{"formula": "amorphous In-Zn mixed oxide with a molar In-to-Zn ratio of 1:5", "case": "In atom (bonded to 5 O; 3.83 Å from the defect) at an O vacancy (charge +2; the missing O was bonded to 4 Zn; nearest metals Zn at 1.9 Å, Zn at 2.2 Å, Zn at 2.5 Å, Zn at 2.5 Å and Zn at 3.3 Å)", "xc": "DFT (r2SCAN)", "remark": "not checked against measurements; a learned potential made the glass; without the cell's charged background, about 0.2 eV higher per unit of positive charge; with the core hole its sign may differ", "In 1s binding energy shift without final-state effects, relative to the In average in the defect-free film [eV]": 0.19, "defect-induced initial-state shift in the In 1s binding energy of the same atom [eV]": 0.27}
{"formula": "amorphous In-Zn mixed oxide with a molar In-to-Zn ratio of 5:1", "case": "In atom (bonded to 5 O; to 6 O without the defect; 3.75 Å from the defect) at interstitial H (charge -1; as a hydroxyl; nearest metals In at 2.7 Å, In at 2.7 Å, In at 2.9 Å, In at 3.3 Å and In at 3.3 Å)", "xc": "DFT (r2SCAN)", "remark": "not checked against measurements; a learned potential made the glass; metals trap two of the electrons, and in HSE06 such forms are almost never as stable as charge +1; includes a lasting rearrangement of the glass; without the cell's charged background, about 0.2 eV higher per unit of positive charge; with the core hole its sign may differ", "In 1s binding energy shift without final-state effects, relative to the In average in the defect-free film [eV]": -0.15, "defect-induced initial-state shift in the In 1s binding energy of the same atom [eV]": 0.03}
{"formula": "a-In–Ga–Zn–O with cation ratio In:Ga:Zn = 3:1:1", "case": "In atom (bonded to 5 O and 2 H; to 6 O without the defect; 1.94 Å from the defect) at an O vacancy holding two H (charge 0; as two H on metals; the missing O was bonded to 3 In and 1 Zn; nearest metals In at 2.1 Å, In at 2.1 Å, Zn at 2.3 Å, In at 2.5 Å and Zn at 2.9 Å)", "xc": "DFT (r2SCAN)", "remark": "not checked against measurements; a learned potential made the glass; with the core hole its sign may differ", "In 1s binding energy shift without final-state effects, relative to the In average in the defect-free film [eV]": 0.35, "defect-induced initial-state shift in the In 1s binding energy of the same atom [eV]": 0.30}
{"formula": "amorphous In-Ga-Zn oxide (In:Ga:Zn = 4:1:1)", "case": "In atom (bonded to 6 O; to 7 O without the defect; 3.49 Å from the defect) at interstitial H (charge -1; as H on metal; nearest metals In at 1.9 Å, In at 2.0 Å, In at 2.7 Å, In at 2.9 Å and In at 3.5 Å)", "xc": "DFT (r2SCAN)", "remark": "not checked against measurements; a learned potential made the glass; usually not the lowest form at this charge; without the cell's charged background, about 0.2 eV higher per unit of positive charge; with the core hole its sign may differ", "In 1s binding energy shift without final-state effects, relative to the In average in the defect-free film [eV]": -0.09, "defect-induced initial-state shift in the In 1s binding energy of the same atom [eV]": 0.02}
{"formula": "a-In–Ga–Zn–O with cation ratio In:Ga:Zn = 3:2:1", "case": "In atom (bonded to 6 O; 3.69 Å from the defect) at an O vacancy (charge 0; the missing O was bonded to 2 In, 1 Ga and 1 Zn; nearest metals In at 1.7 Å, Ga at 1.8 Å, Zn at 2.2 Å, In at 2.4 Å and In at 3.4 Å)", "xc": "DFT (r2SCAN)", "remark": "not checked against measurements; a learned potential made the glass; with the core hole its sign may differ", "In 1s binding energy shift without final-state effects, relative to the In average in the defect-free film [eV]": -0.39, "defect-induced initial-state shift in the In 1s binding energy of the same atom [eV]": -0.07}
{"formula": "amorphous In-Ga-Zn oxide (In:Ga:Zn = 3:1:2)", "case": "In atom (bonded to 5 O; 3.90 Å from the defect) at an O vacancy holding two H (charge +2; as one H on metal and a hydroxyl; the missing O was bonded to 4 In; nearest metals In at 2.1 Å, In at 2.3 Å, In at 2.3 Å, In at 2.6 Å and Ga at 3.5 Å)", "xc": "DFT (r2SCAN)", "remark": "not checked against measurements; a learned potential made the glass; without the cell's charged background, about 0.2 eV higher per unit of positive charge; with the core hole its sign may differ", "In 1s binding energy shift without final-state effects, relative to the In average in the defect-free film [eV]": 0.16, "defect-induced initial-state shift in the In 1s binding energy of the same atom [eV]": 0.09}
{"formula": "amorphous In-Zn oxide (In:Zn = 2:1)", "case": "In atom (neighbours O at 2.10, 2.12, 2.17 and 2.32 Å; H at 1.77 Å; nearest metal In at 2.98 Å; 1.77 Å from the defect) at an O vacancy with one H 2.8 Å away (charge -1; as H on metal; the missing O was bonded to 3 In; the metals nearest to the vacant site are In at 1.4 Å, Zn at 2.0 Å, Zn at 2.4 Å, In at 2.5 Å and Zn at 3.2 Å)", "xc": "DFT (r2SCAN)", "remark": "not checked against measurements; a learned potential made the glass; the structure isn't a minimum in HSE06; it may ionize in a larger cell; metals trap two of the electrons, and in HSE06 such forms are almost never as stable as charge +1; without the cell's charged background, about 0.2 eV higher per unit of positive charge; with the core hole its sign may differ", "In 1s binding energy shift without final-state effects, relative to the In average in the defect-free film [eV]": 0.32, "defect-induced initial-state shift in the In 1s binding energy of the same atom [eV]": 0.20}
{"formula": "amorphous In2O3", "case": "In atom (bonded to 4 O; 3.18 Å from the defect) at interstitial H (charge +1; as a hydroxyl; nearest metals In at 2.7 Å, In at 2.7 Å, In at 2.7 Å, In at 3.2 Å and In at 3.8 Å)", "xc": "DFT (r2SCAN)", "remark": "not checked against measurements; a learned potential made the glass; the structure isn't a minimum in HSE06; without the cell's charged background, about 0.2 eV higher per unit of positive charge; with the core hole its sign may differ", "In 1s binding energy shift without final-state effects, relative to the In average in the defect-free film [eV]": -0.02, "defect-induced initial-state shift in the In 1s binding energy of the same atom [eV]": 0.17}
{"formula": "a-In–Ga–Zn–O with cation ratio In:Ga:Zn = 2:1:3", "case": "In atom (bonded to 5 O; 3.78 Å from the defect) at an O vacancy holding one H (charge +1; as H on metal; the missing O was bonded to 1 In, 1 Ga and 1 Zn; nearest metals Zn at 1.9 Å, In at 2.2 Å, In at 3.0 Å, Zn at 3.1 Å and Zn at 3.1 Å)", "xc": "DFT (r2SCAN)", "remark": "not checked against measurements; a learned potential made the glass; includes a lasting rearrangement of the glass; without the cell's charged background, about 0.2 eV higher per unit of positive charge; with the core hole its sign may differ", "In 1s binding energy shift without final-state effects, relative to the In average in the defect-free film [eV]": -0.35, "defect-induced initial-state shift in the In 1s binding energy of the same atom [eV]": -0.13}
{"formula": "amorphous In-Ga oxide (In:Ga = 3:1)", "case": "In atom (bonded to 5 O; to 6 O without the defect; 2.63 Å from the defect) at an O vacancy holding one H (charge +1; as H on metal; the missing O was bonded to 3 In and 1 Ga; nearest metals In at 2.1 Å, In at 2.1 Å, Ga at 2.4 Å, In at 2.6 Å and In at 3.6 Å)", "xc": "DFT (r2SCAN)", "remark": "not checked against measurements; a learned potential made the glass; without the cell's charged background, about 0.2 eV higher per unit of positive charge; with the core hole its sign may differ", "In 1s binding energy shift without final-state effects, relative to the In average in the defect-free film [eV]": 0.31, "defect-induced initial-state shift in the In 1s binding energy of the same atom [eV]": -0.08}
{"formula": "amorphous In-Ga-Zn oxide (In:Ga:Zn = 10:1:1)", "case": "In atom (bonded to 5 O; 2.22 Å from the defect) at an O vacancy (charge +2; the missing O was bonded to 2 In and 1 Zn; nearest metals Zn at 1.9 Å, In at 2.2 Å, In at 2.3 Å, In at 3.2 Å and In at 3.5 Å)", "xc": "DFT (r2SCAN)", "remark": "not checked against measurements; a learned potential made the glass; without the cell's charged background, about 0.2 eV higher per unit of positive charge; with the core hole its sign may differ", "In 1s binding energy shift without final-state effects, relative to the In average in the defect-free film [eV]": 0.64, "defect-induced initial-state shift in the In 1s binding energy of the same atom [eV]": 0.47}
{"formula": "amorphous In-Ga mixed oxide with a molar In-to-Ga ratio of 1:1", "case": "In atom (bonded to 5 O; 2.95 Å from the defect) at an O vacancy holding two H (charge +2; as one H on metal and a hydroxyl; the missing O was bonded to 2 In and 1 Ga; nearest metals Ga at 1.8 Å, In at 2.3 Å, In at 2.9 Å, In at 3.7 Å and Ga at 3.7 Å)", "xc": "DFT (r2SCAN)", "remark": "not checked against measurements; a learned potential made the glass; without the cell's charged background, about 0.2 eV higher per unit of positive charge; with the core hole its sign may differ", "In 1s binding energy shift without final-state effects, relative to the In average in the defect-free film [eV]": 0.81, "defect-induced initial-state shift in the In 1s binding energy of the same atom [eV]": 0.52}
{"formula": "amorphous In-Ga oxide (In:Ga = 1:2)", "case": "In atom (with a share of the trapped electrons; neighbours O at 2.12, 2.19 and 2.28 Å; H at 2.18 Å; nearest metal In at 2.87 Å; 2.06 Å from the defect) at an O vacancy holding one H (charge -1; as H on metal; the missing O was bonded to 1 In and 2 Ga; nearest metals Ga at 1.8 Å, In at 2.1 Å, Ga at 2.4 Å, In at 3.0 Å and Ga at 3.6 Å)", "xc": "DFT (r2SCAN)", "remark": "not checked against measurements; a learned potential made the glass; it may ionize in a larger cell; metals trap two of the electrons, and in HSE06 such forms are almost never as stable as charge +1; without the cell's charged background, about 0.2 eV higher per unit of positive charge; with the core hole its sign may differ", "In 1s binding energy shift without final-state effects, relative to the In average in the defect-free film [eV]": 0.03, "defect-induced initial-state shift in the In 1s binding energy of the same atom [eV]": -0.20}
{"formula": "amorphous In-Ga-Zn oxide (In:Ga:Zn = 1:1:4)", "case": "In atom (bonded to 5 O; 3.99 Å from the defect) at an O vacancy holding two H (charge 0; as two H on metals; the missing O was bonded to 1 In, 1 Ga and 2 Zn; nearest metals Ga at 1.8 Å, Zn at 2.1 Å, In at 2.4 Å, Zn at 2.6 Å and Ga at 3.3 Å)", "xc": "DFT (r2SCAN)", "remark": "not checked against measurements; a learned potential made the glass; with the core hole its sign may differ", "In 1s binding energy shift without final-state effects, relative to the In average in the defect-free film [eV]": 0.08, "defect-induced initial-state shift in the In 1s binding energy of the same atom [eV]": 0.04}